With rev-vdW-DF2//r2SCAN+rVV10, we obtain for the reaction O-[C8H11O2Si]* + Hf(NMe2)4 → O-Hf(NMe2)3* + [C8H11O2Si]NMe2 (Hf(NMe2)4 = tetrakis(dimethylamido)hafnium) at a full inhibitor layer of trimethoxy(phenyl)silane (bound by SiPh(OMe)3 + H* → SiC8H11O2* + CH4O; 2.1 per nm²), less one molecule per cell, on amorphous SiO2 with 4.1 OH/nm² (1.45 nm² surface unit cell) (remark: not checked against measurements; from a constrained structure, not a true saddle; one patch of a glass that a learned potential made; the reference layer relaxed to a lower form; the slab has a lower form) a transition-state energy (relative to the separated reactants) of 0.24 eV and an activation barrier (from the adsorbed state) of 1.16 eV. Calculations on the reaction [C8H17O3P]H* + RuO4 → [C8H17O3P]ORuO2(OH)* at a full inhibitor layer of octylphosphonic acid (bound by OctPO3H2 + NH2* → PC8H18O3* + NH3; 4.3 per nm²) on amorphous Si3N4 surface with 4.3 NH2 nm⁻² and 4.3 NH nm⁻² (1.16 nm² surface unit cell) with HSE06-D3(BJ)//r2SCAN+rVV10 (remark: not checked against measurements; its edge-sharing tetrahedra may be unusually reactive; its electronic state is in doubt; one patch of a glass that a learned potential made; the slab has a lower form) yield a transition-state energy (relative to the separated reactants) of 0.50 eV and an activation barrier (from the adsorbed state) of 0.89 eV.